- TiV2Ir in F-43m, No. 216: SevenNet-0 (machine-learned potential) V/N 14.3 Å3/atom
- RuGe2 in I4/mcm, No. 140: r²SCAN-L V/N 15.8 Å3/atom